LDA gives 1:2 ordered perovskite Nb2MgBa3O9 (-1.2% uniaxial deformation along [0001]) a hole mass (harmonic mean over directions) of 1.200 m_e. r²SCAN predicts that ordered Zr0.25Ti0.75O2 [P2] (-1.6% uniaxial deformation along [001]) (remark: doubtful) has a hole mass (harmonic mean over directions) of 2.228 m_e. GLLB-SC predicts that ordered Ge1.5Si1.5N4 [P31c] (ε_biax = +1% in the (0001) plane) has a hole mass (harmonic mean over directions) of 1.612 m_e. LDA predicts that TaGaO4 [P1] has a hole mass (harmonic mean over directions) of 1.923 m_e and an energy relative to the P3121 order of -56.51 meV/atom. PBEsol gives Si3CO8 [C2] (ε_biax = +0.75% in the (001) plane) a hole mass (harmonic mean over directions) of 2.213 m_e, an energy relative to the unstrained cell of 0.411 meV/atom and a mean in-plane stress, positive in tension of 0.731 GPa. LDA predicts that 2H-WTe2 (remark: doubtful) has a hole mass (harmonic mean over directions) of 0.481 m_e. PBEsol gives Al2LuLaO6 [Fm-3m] a hole mass (harmonic mean over directions) of 0.772 m_e, a shear modulus (Hill average) of 143.6 GPa, a Young's modulus (Hill average) of 352.0 GPa, an elastic constant C11 of 384.9 GPa and an elastic constant C12 of 128.3 GPa. PBEsol predicts that MoW2O9 [Cmmm] (ε_biax = +3% in the (001) plane) (remark: doubtful: the gap is so narrow that the bands may be inverted) has a hole mass (harmonic mean over directions) of 1.915 m_e. LDA gives ordered HfS0.5Se1.5 [P3m1] a hole mass (harmonic mean over directions) of 0.240 m_e. PBEsol gives YTlOSe [Pmm2] (remark: doubtful) a hole mass (harmonic mean over directions) of 0.501 m_e. PBE gives HgCd2BeTe4 [Pm] (ε_biax = -0.75% in the (010) plane) a hole mass (harmonic mean over directions) of 0.153 m_e, an energy relative to the unstrained cell of 0.941 meV/atom and a mean in-plane stress, positive in tension of -0.553 GPa. GLLB-SC predicts that double perovskite WZnBa2O6 (+1.2% uniaxial deformation along [110]) (remark: doubtful) has a hole mass (harmonic mean over directions) of 0.924 m_e.